First-principles data

YCuAuGa2 (P4/nmm) by DFT (r2SCAN) -> interband ε2 (3 eV) 9.0, interband ε2 (5 eV) 8.3
SrIrPdGaSn (P4/nmm) by DFT (r2SCAN) -> interband ε2 (0.5 eV) 70, interband ε2 (0.75 eV) 46, interband ε2 (1 eV) 24, interband ε2 (1.25 eV) 22, interband ε2 (1.5 eV) 17, interband ε2 (2 eV) 15
La2ScPt4Zn3 (P-4m2) by DFT (r2SCAN) -> interband ε2 (3 eV) 10, interband ε2 (5 eV) 7.7
AgNi3O2F6 (P-3m1) by r²SCAN+U -> interband ε2 (0.5 eV) 16, interband ε2 (0.75 eV) 11, interband ε2 (1 eV) 2.9, interband ε2 (1.25 eV) 3.9, interband ε2 (1.5 eV) 5.8, interband ε2 (2 eV) 4.2
CaBiAuSe3 (P21/m) by r²SCAN+rVV10 -> interband ε2 (0.5 eV) 34, interband ε2 (0.75 eV) 7.8, interband ε2 (1 eV) 4.2, interband ε2 (1.25 eV) 3.8, interband ε2 (1.5 eV) 3.9, interband ε2 (2 eV) 5.7
AuSn (P21/m) by DFT (r2SCAN) -> interband ε2 (3 eV) 9.0, interband ε2 (5 eV) 4.0
Sc4SbAs2Se (P2/m) by DFT (r2SCAN) -> interband ε2 (3 eV) 12, interband ε2 (5 eV) 8.3
LaMgPt4Ga2 (R-3m) by DFT (r2SCAN) -> interband ε2 (0.5 eV) 54, interband ε2 (0.75 eV) 65, interband ε2 (1 eV) 57, interband ε2 (1.25 eV) 32, interband ε2 (1.5 eV) 28, interband ε2 (2 eV) 17
Mg5Rh6Sn (Cmmm) by DFT (r2SCAN) -> interband ε2 (0.5 eV) 46, interband ε2 (0.75 eV) 24, interband ε2 (1 eV) 16, interband ε2 (1.25 eV) 13, interband ε2 (1.5 eV) 14, interband ε2 (2 eV) 14
Sr2MgAg2 (C2/c) by DFT (r2SCAN) -> interband ε2 (0.5 eV) 91, interband ε2 (0.75 eV) 54, interband ε2 (1 eV) 36, interband ε2 (1.25 eV) 23, interband ε2 (1.5 eV) 15, interband ε2 (2 eV) 7.4
Au3InGa7 (R-3c) by DFT (r2SCAN) -> interband ε2 (3 eV) 13, interband ε2 (5 eV) 3.9
CoPdSb (P4/nmm) by DFT (r2SCAN) -> interband ε2 (0.5 eV) 23, interband ε2 (0.75 eV) 29, interband ε2 (1 eV) 50, interband ε2 (1.25 eV) 43, interband ε2 (1.5 eV) 26, interband ε2 (2 eV) 21
Sr2RhPdH6 (I4/mmm) by DFT (r2SCAN) -> interband ε2 (0.5 eV) 0.18, interband ε2 (0.75 eV) 5.0, interband ε2 (1 eV) 26, interband ε2 (1.25 eV) 30, interband ε2 (1.5 eV) 17, interband ε2 (2 eV) 5.1
Sc2AsSe (R-3m) by DFT (r2SCAN) -> interband ε2 (0.5 eV) 1.0, interband ε2 (0.75 eV) 8.4, interband ε2 (1 eV) 3.3, interband ε2 (1.25 eV) 2.1, interband ε2 (1.5 eV) 2.3, interband ε2 (2 eV) 4.9
Cr3Ru (P4/mmm) by DFT (r2SCAN) -> interband ε2 (3 eV) 31, interband ε2 (5 eV) 12
Sr2NiSb2 (C2/m) by r²SCAN+rVV10 -> interband ε2 (3 eV) 7.0, interband ε2 (5 eV) 7.0
NaPuBe2H8 (P-3) by DFT (r2SCAN) -> interband ε2 (3 eV) 0.37, interband ε2 (5 eV) 3.2
BaPtBi (Imma) by r²SCAN+rVV10 -> interband ε2 (3 eV) 9.1, interband ε2 (5 eV) 6.8
BaCu2Ga (Pmmn) by DFT (r2SCAN) -> interband ε2 (3 eV) 5.4, interband ε2 (5 eV) 4.4
ZrTiNb14 (Cmmm) by DFT (r2SCAN) -> interband ε2 (0.5 eV) 125, interband ε2 (0.75 eV) 50, interband ε2 (1 eV) 25, interband ε2 (1.25 eV) 19, interband ε2 (1.5 eV) 16, interband ε2 (2 eV) 16
SrPt4B (P6/mmm) by DFT (r2SCAN) -> interband ε2 (3 eV) 13, interband ε2 (5 eV) 5.3
Ag4SbS5 (I4/m) by DFT (r2SCAN) -> interband ε2 (3 eV) 5.7, interband ε2 (5 eV) 9.2
NpNi4Hg (F-43m) by DFT (r2SCAN) -> interband ε2 (0.5 eV) 65, interband ε2 (0.75 eV) 54, interband ε2 (1 eV) 48, interband ε2 (1.25 eV) 42, interband ε2 (1.5 eV) 35, interband ε2 (2 eV) 25
CaBi4 (C2/c) by r²SCAN+rVV10 -> interband ε2 (3 eV) 15, interband ε2 (5 eV) 5.0
Ca2AgIn3 (Pmm2) by DFT (r2SCAN) -> interband ε2 (3 eV) 10, interband ε2 (5 eV) 4.6
CaMgAu2Zn2 (P-3m1) by DFT (r2SCAN) -> interband ε2 (0.5 eV) 47, interband ε2 (0.75 eV) 22, interband ε2 (1 eV) 22, interband ε2 (1.25 eV) 19, interband ε2 (1.5 eV) 14, interband ε2 (2 eV) 10
La4AsTe3 (Cmmm) by r²SCAN+rVV10 -> interband ε2 (0.5 eV) 48, interband ε2 (0.75 eV) 15, interband ε2 (1 eV) 5.1, interband ε2 (1.25 eV) 2.6, interband ε2 (1.5 eV) 2.1, interband ε2 (2 eV) 2.3
Ba2In2Sb2P (P-1) by r²SCAN+rVV10 -> interband ε2 (0.5 eV) 17, interband ε2 (0.75 eV) 21, interband ε2 (1 eV) 20, interband ε2 (1.25 eV) 14, interband ε2 (1.5 eV) 12, interband ε2 (2 eV) 12
ZnGa6Al (Amm2) by DFT (r2SCAN) -> interband ε2 (0.5 eV) 115, interband ε2 (0.75 eV) 64, interband ε2 (1 eV) 54, interband ε2 (1.25 eV) 55, interband ε2 (1.5 eV) 51, interband ε2 (2 eV) 42
ThPt2 (I4/mmm) by DFT (r2SCAN) -> interband ε2 (0.5 eV) 5.3, interband ε2 (0.75 eV) 2.4, interband ε2 (1 eV) 1.3, interband ε2 (1.25 eV) 6.8, interband ε2 (1.5 eV) 18, interband ε2 (2 eV) 24
La3Ga2Si4 (C2/m) by DFT (r2SCAN) -> interband ε2 (0.5 eV) 57, interband ε2 (0.75 eV) 37, interband ε2 (1 eV) 27, interband ε2 (1.25 eV) 26, interband ε2 (1.5 eV) 23, interband ε2 (2 eV) 16
HfZrAuN (Cmcm) by DFT (r2SCAN) -> interband ε2 (0.5 eV) 40, interband ε2 (0.75 eV) 38, interband ε2 (1 eV) 31, interband ε2 (1.25 eV) 27, interband ε2 (1.5 eV) 29, interband ε2 (2 eV) 21